DFT results

Formula; Symmetry; Case; Theory; Remark; Result
CaZrTeO6; P312, No. 149; -; PET-MAD-S 1.6 (machine-learned potential); -; atomic volume 13.7 A^3/atom
GaAl3BAs5; R3m, No. 160; -; GFN1-xTB (tight binding); without LO-TO splitting; top zone-centre optical mode 593 cm-1
Ti-Fe-Pb compound TiFe2Pb; Fm-3m, No. 225; -; r²SCAN; -; "calculated density 10.80 g/cm3; average nearest-neighbor distance 2.636 Å; a-axis lattice constant 6.087 Å; Pb-site bond length averaged over the 8 nearest neighbours 2.636 Å"
zirconium niobium aluminum carbide ZrNbAlC; P63mc, No. 186; -; PBEsol; -; "N(E) within ~0.2 eV of EF 0.326 states/eV per atom; GH 108.1 GPa; E_VRH 264.3 GPa; elastic stiffness constant C11 304.8 GPa; elastic stiffness constant C12 88.55 GPa; elastic stiffness constant C13 97.02 GPa"
sodium yttrium silver selenide NaY2AgSe4; P2/m, No. 10; -; SevenNet-l3i5 (machine-learned potential); without LO-TO splitting; top zone-centre optical mode 208 cm-1
ordered Sn1.5Ge0.5O3; R3, No. 146; -; r2SCAN+rVV10; -; enthalpy of formation -1.61 eV per atom
HfTiAsP; P63mc, No. 186; -; MS2; -; enthalpy of formation -1.19 eV per atom
NaSbSe2; R-3m, No. 166; +1.5% biaxial strain in the (11-20) plane, other dimensions held; PBEsol; -; "elastic strain energy 3.123 meV per atom; avg. in-plane stress (+ = tension) 1.269 GPa"
MgCaGe2P4; I-4, No. 82; -; r²SCAN; -; harmonic mean of the directional hole effective masses 0.399 m_0
Nb-Rh-Ni compound NbRhNi4; F-43m, No. 216; -; PBEsol+DMFT; -; "largest screened d-shell local moment in the paramagnetic phase 0.147 Bohr magnetons; largest instantaneous d-shell magnetic moment 1.747 Bohr magnetons; quasiparticle mass enhancement 1/Z 1.546"
sodium lithium phosphide NaLi2P; R3m, No. 160; -; PBEsol; -; "elastic stiffness constant C33 39.88 GPa; elastic stiffness constant C44 8.47 GPa; Poisson's ratio from the Hill-averaged bulk and shear moduli 0.205; vL (polycrystal) 5.909 km s⁻¹; polycrystalline transverse sound velocity 3.598 km s⁻¹; θD from elastic constants 442.3 K"
KRbLaYTe4; P2/m, No. 10; -; HSE06; -; calculated direct band gap 2.137 eV
InAsO4; I41/amd; -; HSE06; -; calculated direct band gap 3.821 eV
Sr-Cu-Ga compound SrCuGa; P63/mmc, No. 194; -; PET-OMAD-S (machine-learned potential); -; K0 42 GPa
Sr2BiSbO6; R-3, No. 148; at 2 GPa; r2SCAN+SOC; -; atomic volume 14.6 A^3/atom
Cd2Mg2S3Te; R3m; -; PET-OMAD-S+D3(BJ) (machine-learned potential); -; enthalpy of formation -0.94 eV per atom